First-principles data

## ScTiPd4Al2 in P4/mmm
r2SCAN+rVV10 results
volume per atom: 15.3 Å³ per atom